1. W2TiVS8 (Cmm2): PET-OMAD-S (machine-learned potential) (remark: without LO-TO splitting) highest zone-center phonon 472 cm⁻¹
2. F2GeN2V (Pm): PET-OMat-S (machine-learned potential) (remark: without LO-TO splitting) highest zone-center phonon 826 cm⁻¹
3. SnGeO4 (Cmmm), +0.8% uniaxial strain along [100]: PET-MAD-S 1.6+D3(BJ) (machine-learned potential) (remark: without LO-TO splitting) highest zone-center phonon 805 cm⁻¹
4. Nb4As3P (C2): PET-MAD-S 1.6+D3(BJ) (machine-learned potential) (remark: without LO-TO splitting) highest zone-center phonon 349 cm⁻¹
5. As2Ru2Sr (I4/mmm): SevenNet-0 (machine-learned potential) (remark: without LO-TO splitting) highest zone-center phonon 217 cm⁻¹
6. AuLa (Cmcm), +1% (001) biaxial strain: PBEsol (remark: without LO-TO splitting) highest zone-center phonon 120 cm⁻¹
7. NaNdS2 (R-3m), -0.5% biaxial strain in the (0001) plane: PET-OMat-S+D3(BJ) (machine-learned potential) (remark: without LO-TO splitting) highest zone-center phonon 271 cm⁻¹
8. C14 Cr2Ta, under 15 GPa: SevenNet-l3i5 (machine-learned potential) (remark: without LO-TO splitting) highest zone-center phonon 380 cm⁻¹